the reaction cyclo[CCH2CH2CHCHCH2CH2CH]* + O* → cyclo[CCCH2CH2CHCHCH2CH2]* + OH* on Ir(100) | RPBE//rev-vdW-DF2 | barrier height from the separately adsorbed reactants 0.27 eV
amorphous mixed oxide of indium, gallium and zinc in the atomic proportions 3:2:1, Ga atom (bonded to 5 O at 1.86 to 2.02 Å), pristine structure from quench run 7 | LAK on r2SCAN geometries (remark: such values missed their lab check; a learned potential made the glass) | nuclear quadrupole coupling constant C_Q of ⁷¹Ga 14.6 MHz
Ni2Si in Pnma, Mn migration by the vacancy mechanism, on Ni's site, paired with a vacancy of Ni, axes b < a < c | r2SCAN (remark: this method missed its lab check) | activation energy for diffusion with a frozen-in vacancy concentration 1.34 eV
alpha-quartz SiO2, pair made of a Ge dopant on a Si site and the Na interstitial, spin-polarized, total moment 0 μB at charge state +1 and 1 μB at charge state 0, not the lowest-energy structure but a metastable one at charge state +1 | HISS (remark: one charge is never the lowest (negative U); such values missed their lab check) | vertical excitation energy from the defect level to the CBM, initial charge state 0 5.46 eV | classical (Franck-Condon) emission energy for radiative hole capture at charge 0 3.51 eV
hexagonal La2O3 in P-3m1, pair made of a F dopant on an O site and a Zr dopant on a La site, charge +1, spin 1/2, on the O site with 6 La at a mean 2.73 Å, about C1 symmetry, nucleus: La with 7 O at 2.37 to 2.97 Å, 3.57 Å from the atom with the most spin | HSE06 (remark: hardly checked against measurements for such a metal; the isotropic part lacks core polarization) | principal ¹³⁹La hyperfine coupling of smallest magnitude 2.18 MHz | ¹³⁹La A-tensor principal component (intermediate in magnitude) -11.5 MHz | largest-magnitude principal value of the ¹³⁹La hyperfine tensor -13.5 MHz
V2N in P-31m, O interstitial, at 1 bar O2, assuming no compound formation | r2SCAN (remark: not checked against measurements; beyond the dilute limit, so only a formal value) | base-10 logarithm of the solid solubility of oxygen at 100 °C in atoms per matrix atom 26.4 | base-10 logarithm of the solid solubility of oxygen at 400 °C in atoms per matrix atom 12.4 | base-10 logarithm of the solid solubility of oxygen at 800 °C in atoms per matrix atom 6.0
amorphous Ga-Zn oxide (Ga:Zn = 1:1), O atom (bonded to 2 Ga and 1 Zn; 3.18 Å from the defect) at an O vacancy holding one H (charge +1; as H on metal; the missing O was bonded to 1 Ga and 2 Zn; nearest metals Zn at 2.0 Å, Ga at 2.1 Å, Zn at 2.3 Å, Ga at 2.9 Å and Ga at 3.2 Å) | HSE06 on r2SCAN geometries (remark: such values missed their lab check; a learned potential made the glass) | ¹⁷O NMR quadrupolar coupling parameter C_Q -3.76 MHz
HfZrO4 in Pc, N on O's site next to Ta on Hf's site, polar orthorhombic phase, Hf and Zr in alternate (001) planes, charge -1, spin 1/2, on the O site with 2 Hf and 2 Zr at a mean 2.19 Å, about C1 symmetry, nucleus: O with 1 Ta at 2.07 Å, 1 Zr at 2.13 Å and 1 Hf at 2.15 Å, 2.07 Å from the atom with the most spin | HSE06 | ¹⁷O A-tensor eigenvalue of smallest magnitude -1.28 MHz | ¹⁷O A-tensor eigenvalue of intermediate magnitude 7.09 MHz | principal component of A(¹⁷O) with the largest absolute value 7.23 MHz | core correction A1c to the ¹⁷O Fermi-contact hyperfine coupling 0.32 MHz
Lu-doped tetragonal (P42/nmc) ZrO2 with Lu on 6.25% of cation sites and compensating vacancies on 1.56% of O sites, epitaxially strained to the (001) plane of the polar phase at 0% biaxial strain, in its own lowest-energy orientation, single Zr30Lu2O63 SQS | LDA (remark: the same calculation in r2SCAN+rVV10 missed its lab check) | ΔE relative to the polar Pca2_1 film 0.7 meV per formula unit
indium-doped ZrO2 in the polar Pca2_1 phase, In on 6.25% of cation sites with compensating V_O on 1.56% of O sites, (111) thin film, in-plane biaxial strain -2%, one Zr30In2O63 quasirandom supercell, homogeneous ferroelectric switching with the path passing through the tetragonal polymorph | LDA (remark: not checked against measurements) | ferroelectric switching barrier 21.8 meV per formula unit | relative energy of the reversed state (initial state = 0, dopants not redistributed) 6.4 meV per formula unit | Psp (half the switching charge along c) 54.0 μC/cm²
silyl-transfer reaction Al(CH3)2Cl + Si2Cl6 → Al(SiCl3)(CH3)2 + SiCl4 in the gas phase | CCSD(T)//ωB97X-D3(BJ) (remark: not checked against measurements) | ΔrH(298 K) 69.0 kJ/mol
gas-phase reaction TaF4I + HI → TaF3I2 + HF | ωB97M-V//ωB97X-D3(BJ) | ratio of the Eckart tunneling-corrected to the uncorrected rate constant for the highest TS at 100 °C 1 | ratio of the Eckart tunneling-corrected to the uncorrected rate constant for the highest TS at 200 °C 1 | ratio of the Eckart tunneling-corrected to the uncorrected rate constant for the highest TS at 300 °C 1 | ratio of the Eckart tunneling-corrected to the uncorrected rate constant for the highest TS at 400 °C 1
α-Al2O3 in R-3c, C on Al's site, charge -1, no free-carrier scattering, 1e20 defects/cm³, 300 K, relaxation-time approximation | PBEsol (partly with r2SCAN force constants) + T-matrix and Boltzmann transport (remark: the same calculation in r2SCAN missed its lab check on dopants that give free carriers; the defect's scattering is probably a little low) | ν at 50% cumulative κL 3.8 THz | phonon mean free path at 50% cumulative thermal conductivity 58 nm
ZnF2(110), ligand transfer F* + SiCl2(CH3)2 → Cl* + SiFCl(CH3)2, which hands Cl to a top Zn atom (originally bonded to 5 F), 1.65 nm² cell | RPBE//r2SCAN+rVV10 (remark: not checked against measurements) | lowest bound-state energy found, referenced to the separated reactants -0.46 eV | ΔE (most strongly bound state found → separated products) -0.03 eV
nonpolar orthorhombic Pbcn polymorph of Hf0.75Zr0.25O2 at an Ga cation fraction of 6.25% and a compensating O-vacancy site fraction of 1.56%, no applied stress, one SQS realization with cell contents Hf23Zr7Ga2O63 | r2SCAN+rVV10 | Bader charge of Ga (average) 2.02 e | Bader charge of Hf (average) 2.73 e | Bader charge of Zr (average) 2.69 e | Bader charge of O (average) -1.36 e
amorphous mixed oxide of indium, gallium and zinc in the atomic proportions 3:1:2, O atom (bonded to 1 In, 1 Ga and 2 Zn; 3.76 Å from the defect) at interstitial H (charge +1; as a hydroxyl; nearest metals Zn at 2.4 Å, In at 2.5 Å, Zn at 2.7 Å, In at 2.8 Å and Ga at 2.8 Å) | r2SCAN (remark: not checked against measurements; a learned potential made the glass; without the cell's charged background, about 0.2 eV higher per unit of positive charge; with the core hole its sign may differ) | initial-state O 1s binding energy relative to the average for oxygen in the defect-free film 0.98 eV | O 1s binding energy shift in the initial-state approximation, relative to the same atom without the defect 0.23 eV
gaseous Zn(OiPr)2, name: diisopropoxozinc | G0W0@ωB97X-D3(BJ)//ωB97X-D3(BJ) (remark: not checked against measurements) | electron binding energy of occupied level 20, numbered downward from the highest with degenerate levels taken together 24.4 eV | electron binding energy of occupied level 21, numbered downward from the highest with degenerate levels taken together 29.8 eV
Si–O bond cleavage in SiH2(GeH3)-OH (a cluster model of SiGe) by HF in aqueous solution, 3 additional explicit H₂O, etchant at 1 mol L⁻¹, associative reaction path | PBE0-D3(BJ)/SMD//B3LYP-D4 (remark: this method missed its lab check) | maximum Gibbs energy rise from the reactants or any minimum to a later transition state at 25 °C 55.4 kJ/mol | log10 of the reaction rate per bond in 1/s from the Eyring equation at 25 °C with 1 M etchant 3.1
SiH2I2(ad) → SiH2I(ad) + I(ad) on Co/Si-terminated CoSi(100) precovered with 13.7 × 10¹⁴ Si atoms/cm², in-plane cell area 1.17 nm² | r2SCAN+rVV10//rev-vdW-DF2 (remark: the same calculation in rev-vdW-DF2 missed its lab check on clean surfaces' barriers; the slab's lower magnetic state isn't used) | activation barrier relative to the adsorbed reactant 0.35 eV | activation energy of the reverse reaction from the separately adsorbed products 1.59 eV | transition-state energy referenced to the vapour-phase reactant -0.26 eV
amorphous In-Ga mixed oxide with a molar In-to-Ga ratio of 3:1, 13 O atoms (those within 4 Å of the defect) at an O vacancy (charge +2; the missing O was bonded to 3 In and 1 Ga; nearest metals In at 2.0 Å, In at 2.0 Å, Ga at 2.2 Å, In at 2.6 Å and Ga at 3.7 Å) | r2SCAN (remark: not checked against measurements; a learned potential made the glass; without the cell's charged background, about 0.2 eV higher per unit of positive charge) | site-averaged initial-state O 1s CLBE shift relative to the same sites without the defect 0.12 eV
SiHCl2 on the Si-terminated (111) surface of NiSi2 precovered with 8.7 Cl/nm², in-plane cell area 1.15 nm² | rev-vdW-DF2 (remark: the surface itself rearranges; an adsorbed state may be short-lived) | total net Bader charge summed over the adsorbate atoms 0.03 e | change in work function due to adsorption 0.05 eV | highest harmonic wavenumber of the adsorbate 2199 cm⁻¹
gaseous Mo(EtCp)H2, name: (ethylcyclopentadienyl)dihydridomolybdenum | binary-encounter-Bethe (BEB) theory on G0W0 levels//ωB97X-D3(BJ) (remark: not checked against measurements) | total electron-impact ionization cross section at the peak 24.6 Å² | electron impact energy at maximum σ_ion 70 eV
an SnS-type monolayer of SiGeS2 (Si and S above, Ge and S below), uniform polarization reversal at fixed lattice | LDA (remark: not checked against measurements; the gap closes away from the polar form, so it's sensitive to the k-mesh) | ferroelectric switching barrier 458.61 meV per 4-atom cell
the reaction AlH(CH3)2* → Al(CH3)2* + H* on Al-terminated Al3Ti(110) precovered with 15.0 F per nm², 1.4 nm² cell | rev-vdW-DF2 (remark: this method missed its lab check on clean surfaces' barriers; the layer has a lower arrangement that the search missed; the saddle has no imaginary mode on a rigid slab; the surface itself rearranges; may include a further rebuilding of the surface; it binds differently on the clean surface) | transition-state destabilization relative to the clean surface, both energies referenced to the gas (positive = less stable) 0.34 eV
the gas-phase silylation WBr5 + SiH2Cl2 → W(SiHCl2)Br4 + HBr | ωB97X-D3(BJ) | H-Br distance (new bond, second product) 1.42 angstrom | Mayer bond order between the newly bonded H and Br atoms in the second product 0.99
reaction Al(N(CH3)2)3* → Al(N(CH3)2)2* + N(CH3)2* on Al-terminated θ-CuAl2(001) precovered with 1.1 iPr-amd per nm², 1.83 nm² cell, iPr-amd: N,N'-diisopropylacetamidinate | harmonic transition-state theory on r2SCAN+rVV10//rev-vdW-DF2 (remark: the same calculation in rev-vdW-DF2 missed its lab check on clean surfaces' barriers; the surface itself rearranges; may be too fast, as any rise to the separated fragments isn't counted) | base-10 logarithm of the forward reaction rate constant in s⁻¹ at 200 °C 0.5 | base-10 logarithm of the forward reaction rate constant in s⁻¹ at 300 °C 2.8 | base-10 logarithm of the forward reaction rate constant in s⁻¹ at 400 °C 4.4
amorphous In-Ga mixed oxide with a molar In-to-Ga ratio of 2:1, In atom (bonded to 5 O; to 6 O without the defect; 2.62 Å from the defect) at an O vacancy holding one H (charge +1; as H on metal; the missing O was bonded to 1 In and 2 Ga; nearest metals Ga at 1.8 Å, Ga at 2.0 Å, In at 2.6 Å, In at 3.3 Å and In at 3.3 Å) | LAK on r2SCAN geometries (remark: such values missed their lab check, which had only other elements; a learned potential made the glass) | C_Q(¹¹⁵In) 161 MHz
perovskite SrHfO3 with 1 Zn for Sr in 8 formula units, stress-free, space group Pm | r2SCAN+rVV10 (remark: not checked against measurements) | effective coordination number of Zn 3.8 | maximum displacement d_max of Zn from its ideal site 0.80 angstrom | average distance from Hf to its bonded neighbors 2.080 angstrom | shortest Hf bond length 2.033 angstrom | effective coordination number of Hf 5.9 | maximum displacement d_max of Hf from its ideal site 0.10 angstrom
amorphous Ga-Zn mixed oxide with a molar Ga-to-Zn ratio of 2:1, no defects | r2SCAN (remark: such values missed their lab check; a learned potential made the glass) | maximum mean magnitude of the ⁶⁷Zn nuclear quadrupole coupling constant C_Q over 8 quenched samples 25.5 MHz | 1σ scatter of the mean absolute C_Q = e²qQ/h of ⁶⁷Zn over 8 quenched samples 2.0 MHz | average magnitude of the ⁷¹Ga quadrupole coupling constant C_Q, mean of 8 quenched samples 16.0 MHz | mean size of the quadrupole coupling C_Q of ⁷¹Ga, lowest of 8 quenched samples 15.0 MHz | average magnitude of the ⁷¹Ga quadrupole coupling constant C_Q, maximum of 8 quenched samples 16.8 MHz | 1σ dispersion of the mean absolute C_Q(⁷¹Ga) over 8 quenched samples 0.8 MHz
NH2/OH/NH-terminated a-Si2N2O (1.7, 3.4 and 3.4 groups/nm², respectively), etch step (*N)(*O)2Si(OH) + H2O(g) + H2O(g) → (*O)2Si(OH)2 + *NH + H2O(g) (H2O breaking the Si-N back bond, with a second H2O as the proton's relay), at the silicon atom originally bound to oxygen at 1.62, 1.63 and 1.63 Å and to nitrogen at 1.71 Å, with the 1.71 Å bond being cleaved, 1.18 nm² slab model | transition-state theory on RPBE//r2SCAN+rVV10 (remark: r2SCAN+rVV10 missed its lab check on barriers; a higher saddle may lie on the way; a lower path may exist; its edge-sharing tetrahedra may be unusually reactive; one patch of a glass that a learned potential made; one site of one small amorphous model; the surface is metastable, as it has a lower form) | log base 10 of the per-second reaction rate constant of the adsorbed species at 25 °C -19.2 | log base 10 of the per-second reaction rate constant of the adsorbed species at 250 °C -6.2 | log base 10 of the per-second reaction rate constant of the adsorbed species at 600 °C 0.7
bare wurtzite ZnO(10-10), band of the symmetric Hf-O stretch of O bonded to Hf and three Zn (mixed with the Zn-O stretch of O bonded to Hf and three Zn; one mode per cell) at the reacting site after the step HfCl4 → HfCl3* + Cl*, in-plane cell area of 1.3 nm² | rev-vdW-DF2 (remark: not checked against measurements; the product may have lower forms) | out-of-plane IR intensity per cell 47 km/mol
amorphous In-Ga-Zn oxide (In:Ga:Zn = 2:1:2), Zn atom (with a share of the trapped electrons; neighbours O at 1.91, 2.03, 2.18 and 2.34 Å; nearest metal Zn at 2.44 Å; 2.59 Å from the defect) at interstitial H (charge -1; as a hydroxyl; nearest metals Zn at 2.6 Å, In at 2.6 Å, In at 2.9 Å, In at 2.9 Å and In at 3.0 Å) | LAK on r2SCAN geometries (remark: such values missed their lab check; a learned potential made the glass; it may ionize in a larger cell; metals trap two of the electrons, and in HSE06 such forms are almost never as stable as charge +1; the sign means little, as η is near 1) | ⁶⁷Zn quadrupole coupling C_Q (eQV_zz/h) 20.2 MHz | quadrupolar asymmetry parameter ηQ 0.91